Calculated properties

According to r²SCAN+rVV10, HfGe8Si3Se24 [P1] has a formation energy of -0.41 eV per atom.